First-principles data

crystal & symmetry & system & functional & result \\
\hline
Li10PbHg5Sn4Te20 & I-4 & - & r2SCAN+rVV10 & mass density 5.52 g/cm^3; energy relative to competing phases 31 meV per atom; cohesive energy 2.71 eV/atom \\
Lu$_5$W$_2$N$_5$ & I4/mmm & compare: mixture & DFT (LDA) & LDA equilibrium volume 13.17 A^3/atom; formation energy in the local density approximation -1.739 eV/atom \\
Li$_2$Zn$_3$Sn$_2$S$_8$ & P-4 & - & DFT (r2SCAN) & net magnetic moment μ 0.0 μB per atom \\
barium ferrate & Pnma & (001) surface plane & DFT (r2SCAN) & surface energy per unit area 0.4 J/m^2 \\